strontium gadolinium tantalum oxide Sr2GdTaO6 (#87) by HSE06 -> magnetic moment 0.70 μB/atom
EuRhAlH (P4/nmm) by r2SCAN -> magnetic moment 1.75 μB/atom
Gd(OH)3 (#4), U: 5, valence: 3 by r2SCAN+U, with Gd³⁺ and U = 5 eV -> position of the highest filled 4f level by r2SCAN+U -4.4 eV, position of the lowest empty 4f level by r2SCAN+U 7.3 eV
MnGeO4 (I41md) by r2SCAN -> shear modulus 140 GPa, Young's modulus 355 GPa
lithium lutetium chloride LiLuCl2 (#194), non-spin-polarized by r2SCAN -> volume 19.1 Å³/atom
LaRhSn (C2/m) by r2SCAN -> magnetic moment 0.00 μB/atom
cesium silver iodide CsAgI3 (#139) by r2SCAN+rVV10 -> formation energy -0.85 eV/atom
MnNi6Ge4Si2 (#191) by PBE -> computed band gap 0.00 eV
YAg4Si2 (Cmmm) by r2SCAN -> density 7.56 g/cm³, energy above competing phases 25 meV/atom, cohesive energy 3.84 eV/atom, states at Fermi level 0.29 per eV per atom
cesium silver titanium telluride Cs2Ag2TiTe4 (#21) by HSE06 -> computed least direct gap 1.97 eV
full-Heusler Na2TlSb by r2SCAN -> shear modulus 21.1 GPa, Young's modulus 50 GPa
LiCuFe4O8 (R3m) by r2SCAN -> density 4.85 g/cm³, energy above competing phases 55 meV/atom, cohesive energy 4.87 eV/atom, states at Fermi level 0.06 per eV per atom
Cs5Te2Cl (#63) by PBE -> formation energy -1.19 eV/atom
Cr2SeSI2 (#44) by r2SCAN+rVV10 -> splitting of the conduction edge between the spins 0.72 eV
K2LiCoH6 (P-3m1) by PBE -> formation energy -0.31 eV/atom
barium aluminum hydride BaAl2H8 (#166) by G0W0 from r2SCAN -> computed excess of the least direct gap over the band gap by G0W0, before the exciton 0.32 eV
lithium tantalum sulfide Li3TaS4 (#13) by r2SCAN -> volume 17.1 Å³/atom
lanthanum indium germanide La2InGe2 (#127) by r2SCAN -> formation energy -0.87 eV/atom
sodium lithium vanadium oxide NaLiV2O4 (#12) by r2SCAN+U -> density 4.19 g/cm³, energy above competing phases 4 meV/atom
CaSi2B2O8 (#14) by an optimally tuned hybrid (PBE-based) -> computed excess of the least direct gap over the band gap, by the optimally tuned hybrid 0.00 eV, tuned share of exact exchange at short range 36.8 %, spread of the Wannier function that it's tuned on 0.80 Å²
KCo2AsTe (I4mm) by r2SCAN -> formation energy -0.30 eV/atom
EuSiF6 (#132) by r2SCAN -> formation energy -3.72 eV/atom
cesium nickel fluoride CsNi2F6 (#227) by r2SCAN+U -> density 4.62 g/cm³, states at Fermi level 0.159 per eV per atom
Pb2OI2 (#12) by HSE06 -> computed band gap 2.77 eV